DFT results

Crystal & Space group & Case & Functional & Remark & Result \\
\hline
the gas-phase dissociative ionization e⁻ + [CuBr]2 → CuBr⁺ + CuBr + 2 e⁻ & - & - & r²SCAN-D4//ωB97X-D3(BJ) & not checked against measurements & thermodynamic energy threshold E$_{thr}$ at 0 K 11.87 eV \\
Ni-Al compound Ni$_{2}$Al$_{3}$ & P$\bar{3}$m1 & random distribution of nickel vacancies, concentration 8% on the nickel sublattice, 3.0 per 100 sites overall & PBEsol & - & density 4.70 g/cm3; volumetric strain with respect to the ideal crystal with an equal number of sites (error bar of at least 0.5 percentage points) -0.4 % \\
gas-phase reaction Al(CH3)3 + SiH(OSiH3)3 → AlH(CH3)2 + Si(CH3)(OSiH3)3 & - & second reactant: a molecular model of a hydride; surface modeled: silica & ωB97M-V//ωB97X-D3(BJ) & not checked against measurements & ΔH$_{r}$(T = 298 K) -15.5 kJ/mol; Gibbs free energy of reaction at 100 °C and 1 bar -14.6 kJ/mol; Gibbs free energy of reaction at 200 °C and 1 bar -14.8 kJ/mol; Gibbs free energy of reaction at 300 °C and 1 bar -15.2 kJ/mol; Gibbs free energy of reaction at 400 °C and 1 bar -15.7 kJ/mol \\
monoclinic HfO$_{2}$(001)/amorphous SiO$_{2}$ stack & - & O vacancy with 2 La in place of 2 Hf beside it (charge -2; 1.0 Å into the monoclinic HfO2 from the interface; nearest its centre are La at 1.7 Å, La at 1.9 Å and O at 2.1 Å) in a stack & PBEsol on HSE06 geometries & atoms' shifts narrowly missed their lab check; one small model of the interface; includes a wider rearrangement of the stack & defect-induced O 1s BE shift in the initial-state approximation (one atom, 2.1 Å from the defect center) -0.16 eV; initial-state O 1s core-level shift (CLS) in binding energy due to the defect for a single atom at 2.8 Å from its centre (3rd highest in value of 3 inequivalent sites there) -1.74 eV; defect-induced ΔE$_{B}$(O 1s) (initial state, one atom 2.8 Å from the defect center, 2nd highest of 3 distinct values there) -0.98 eV; defect-induced O 1s BE shift without final-state effects (one atom 2.8 Å from the defect center, maximum signed value of the 3 site types there) -0.18 eV; initial-state O 1s core-level shift (CLS) in binding energy due to the defect for a single atom at 2.9 Å from its centre (lower in value of 2 inequivalent sites there) -0.80 eV; initial-state contribution to the defect-induced O 1s binding-energy shift ΔE$_{B}$ of an individual atom 2.9 Å from the defect center (algebraically higher of 2 distinct shifts at that distance) -0.33 eV \\
dissociative electron capture by gaseous CF$_{2}$Br$_{2}$ to give CF$_{2}$Br + Br⁻ & - & - & B2GP-PLYP-D3(BJ)//ωB97X-D3(BJ) & not checked against measurements & thermodynamic energy threshold E$_{thr}$ at 0 K -0.59 eV \\
c-In$_{2}$O$_{3}$ & - & substitutional lithium on the indium site (LiIn), charge -1, spin 1/2, on the In site with 6 O at a mean 2.19 Å, about C1 symmetry, nucleus: In with 6 O at 2.09 to 2.28 Å, 2.28 Å from the atom with the most spin & r²SCAN on HSE06 geometries & this charge is never the stable one; the isotropic part lacks core polarization & Fermi contact hyperfine parameter a of ¹¹⁵In -60.2 MHz; ¹¹⁵In dipolar hyperfine coupling T (A∥ = A$_{iso}$ + 2T) -2.05 MHz \\
a shorted capacitor of polar (Pca21) Hf0.5Zr0.5O2 (001) between Ti-ended TiN(111) electrodes & - & 8 cation planes thick, ordered alloy, rock-salt TiN strained to fit the film, abrupt single-domain model, polarization counted from cubic fluorite, with 1/6 O added for each outermost cation at its top interface, at the top electrode & LDA on r²SCAN+rVV10 geometries & the same calculation in r2SCAN+rVV10 missed its lab check; sensitive to spin; includes any change in the interface's bonding & n-type SBH difference between polarization states (away from minus toward the electrode) -0.08 eV \\
polar o-HfO$_{2}$ with 3.12% of the cations replaced by Sr and 1.56% of the O sites left vacant as compensation & - & ε = -3% (biaxial), (111) film, Hf$_{31}$SrO$_{63}$ SQS supercell, uniform P reversal, oxygen moving across the cation planes via a Pbcm structure & HSE06 on r²SCAN+rVV10 geometries & not checked against measurements & ferroelectric switching barrier 151.2 meV per formula unit \\
amorphous InGaZnO4 (cooled at 270 K/ps) & - & O atom (bonded to 2 Ga; to 1 In and 2 Ga without the defect; 3.45 Å from the defect) at an O vacancy (charge +2; the missing O was bonded to 1 In and 2 Zn; nearest metals Zn at 2.6 Å, Zn at 2.7 Å, In at 3.1 Å, Zn at 3.5 Å and Ga at 3.6 Å) & r2SCAN & not checked against measurements; a learned potential made the glass; includes a lasting rearrangement of the glass; without the cell's charged background, about 0.2 eV higher per unit of positive charge; with the core hole its sign may differ & O 1s binding energy shift in the initial-state approximation, relative to the O mean in the pristine film -0.35 eV; initial-state contribution to the O 1s binding energy shift, referenced to the same atom with no defect present -0.15 eV \\
single Mo atom on suspended pristine graphene, 4% biaxial tension applied & - & - & rev-vdW-DF2 on r²SCAN+rVV10 geometries & the same calculation in r2SCAN+rVV10 missed its lab check & adsorption energy at the most stable site, relative to the isolated atom (positive = bound) 0.55 eV; energy at the penetration transition state, referenced to the free atom 3.70 eV \\
perovskite SrHfO$_{3}$ with 1 substitutional Hf_Sr and 1 V_Sr in 8 formula units & - & lowest arrangement found, stress-free, space group Pmm2, pseudocubic axes a ≤ b ≤ c, single domain at 0 K and fixed strain & LDA & not checked against measurements & effective k value along a over ±1 MV/cm 36.3; a-axis polarisation induced by a field of 1 MV/cm 3.12 μC cm⁻²; energy stored per unit volume at 1 MV/cm in the a direction 1.56 J/cm³ \\
AlN(10$\bar{1}$0) passivated with one NH$_{2}$ group on every outermost Al and one H atom on every outermost N & - & band of the scissor of NH2 bonded to Al and Hf (mixed with the scissor of NH2 bonded to Al; one mode per cell) at the reacting site after the step N-H* + HfCl4 → N-HfCl3* + HCl, cell covering 0.9 square nanometres & HSE06-D3(BJ) & not checked against measurements; the product may have lower forms & IR intensity per cell from the dynamic dipole normal to the surface 7.1 km/mol \\